Calculated properties

LaRu2Si2 (I4/mmm) by r²SCAN -> theoretical density 7.39 g/cm3, E_hull (compound itself excluded from the hull) -106 meV/atom, atomisation energy per atom 6.11 eV per atom, electronic density of states at the Fermi level N(EF) 0.37 per eV per atom
TbCu2In (Fm-3m) by r²SCAN -> theoretical density 9.29 g/cm3, E_hull (compound itself excluded from the hull) 29 meV/atom, electronic density of states at the Fermi level N(EF) 0.32 per eV per atom
LaZnGa (P63/mmc) by r²SCAN -> theoretical density 6.47 g/cm3, E_hull (compound itself excluded from the hull) 24 meV/atom, atomisation energy per atom 3.35 eV per atom, electronic density of states at the Fermi level N(EF) 0.38 per eV per atom
UNi4Al (F-43m) by LDA -> theoretical density 10.89 g/cm3, electronic density of states at the Fermi level N(EF) 1.06 per eV per atom
Cd2Zn2TeSe3 (C2) by r2SCAN+rVV10 -> theoretical density 5.61 g/cm3, E_hull (compound itself excluded from the hull) 25 meV/atom, atomisation energy per atom 2.77 eV per atom
Pt2Te3 (R-3m) by optB86b-vdW -> theoretical density 10.64 g/cm3, E_hull (compound itself excluded from the hull) -2 meV/atom, electronic density of states at the Fermi level N(EF) 0.29 per eV per atom
Sr2LaSi4 (Immm) by r²SCAN -> theoretical density 4.09 g/cm3, E_hull (compound itself excluded from the hull) 21 meV/atom, atomisation energy per atom 4.34 eV per atom, electronic density of states at the Fermi level N(EF) 0.48 per eV per atom
Be5Te3Se2 (I-4m2) by r²SCAN -> theoretical density 4.77 g/cm3, E_hull (compound itself excluded from the hull) 34 meV/atom, atomisation energy per atom 3.71 eV per atom
ZrSn2 (Fddd) by r²SCAN -> theoretical density 7.97 g/cm3, E_hull (compound itself excluded from the hull) -46 meV/atom, atomisation energy per atom 4.47 eV per atom, electronic density of states at the Fermi level N(EF) 0.34 per eV per atom
Ti10Ga3Sb3 (Fmm2) by PBEsol -> theoretical density 6.50 g/cm3, E_hull (compound itself excluded from the hull) -2 meV/atom, electronic density of states at the Fermi level N(EF) 0.75 per eV per atom
Hf3Si2 (P4/mbm) by r²SCAN -> theoretical density 10.95 g/cm3, E_hull (compound itself excluded from the hull) -21 meV/atom, atomisation energy per atom 6.53 eV per atom, electronic density of states at the Fermi level N(EF) 0.64 per eV per atom [lab value: density = 10.92 g/cm³ (U3Si2 type)]
LiV4O10 (Pmn21) by r2SCAN+U -> theoretical density 3.35 g/cm3, E_hull (compound itself excluded from the hull) 23 meV/atom
3R-tantalum disulfide by vdW-DF-cx -> theoretical density 7.14 g/cm3, E_hull (compound itself excluded from the hull) 0 meV/atom, electronic density of states at the Fermi level N(EF) 0.78 per eV per atom [lab value: TaS2 (phase not stated): density = 6.86 g/cm³]
MgFeGaO4 (P4122) by r²SCAN -> theoretical density 4.91 g/cm3, E_hull (compound itself excluded from the hull) 27 meV/atom, atomisation energy per atom 5.15 eV per atom
ruthenium monophosphide (P21/c) by r²SCAN -> theoretical density 8.16 g/cm3, E_hull (compound itself excluded from the hull) -23 meV/atom, electronic density of states at the Fermi level N(EF) 0.24 per eV per atom [lab value: RuP (Pnma): density = 8.194 g/cm³ (x-ray)]
Ti2In (P63/mmc), no spin by r²SCAN -> theoretical density 6.34 g/cm3, atomisation energy per atom 4.10 eV per atom, electronic density of states at the Fermi level N(EF) 1.226 per eV per atom